Calculated properties

r2SCAN gives a suspended 1.23 nm diameter [101̄0]-oriented nanowire of TaN in No. 187 (56-atom Ta₂₈N₂₈ repeat unit, competing spin configuration, largest moment 0.17 μB, sum of moments 0.24 μB) (remark: magnetic here, unlike the bulk, perhaps spuriously) an energy per 56-atom cell above the magnetic state with local moments of up to 0.31 μB totaling 1.87 μB of 0.175 eV.